| compound | symmetry | method | formation energy from the elements [eV per atom] |
|---|---|---|---|
| cubic IrLaCsO6 | F-43m, no. 216 | DFT-PBE | -1.45 |
| monoclinic FeCuRbF7 | Pc, no. 7 | r2SCAN+U | -2.38 |
| monoclinic OsSeI | P2_1/c, no. 14 | optB86b-vdW | 0.26 |
| NaBiS2 | I41/amd | r2SCAN+rVV10 | -0.87 |